formula, space group, case, experiment, theory, workfunction [eV]
LaIr2As2, "P4/nmm, #129", "(1 1 0) surface plane, 6.5 Å thick", -, GGA-PBE, 3.9
β-triniobium octabromide, -, "sheet, 3-layer-thick film", -, PW91, 4.2
ordered In0.75Ga0.25Te, "P-1, #2", "(0 1 0) surface plane, 7.0 Å thick", -, rev-vdW-DF2, 4.5
hexagonal yttrium disilicide, -, "(11-20) surface plane, 10.2 Å thick", YSi2 (phase not stated): work function = 3.26 eV, r²SCAN, 3.8
TiFeCl6, R3, "sheet, 1 layer", -, rev-vdW-DF2, 6.0
CoPtGeSi, P21, "(100) surface, 8.9 Å film", -, GGA-PBEsol, 4.7
RhCuF8, "Imm2, #44", "(1 0 0) surface plane, 6.2 Å thick", -, LDA, 8.9
Ag2Cu3Al5, "C2/m, #12", "(0 1 0) surface plane, 6.2 Å thick", -, PBE+D3(BJ), 4.6
Ni3Sn4, "C2/m, #12", "(1 1 0) surface plane, 7.8 Å thick", -, GGA-PBEsol, 4.5
AuPdSn2, "P-3m1, #164", "(11-20) surface plane, 6.3 Å thick", -, GGA-PBE, 4.1
alumina (Al2O3), -, "(0001) film, ca. 9 Å thick, outermost aluminum exchanged for vanadium", -, GGA-PBEsol, 3.4
rock-salt lead sulfide, -, "(1 1 0) surface plane, 10.4 Å thick", PbS (Fm-3m): work function = 4.8 eV, GGA-PBEsol, 4.3
RhAsI, -, sheet, -, GGA-PBEsol, 4.6
CoNiSi, "Pnma, #62", "(1 0 0) surface plane, 7.4 Å thick", -, GGA-PBEsol, 4.4
D019 Zr3Al, -, "(0001) surface plane, 10.0 Å thick", -, r²SCAN, 4.0
L12 MgAg3, "Pm-3m, #221", "(1 1 1) surface plane, 7.1 Å thick", -, GGA-PBEsol, 4.3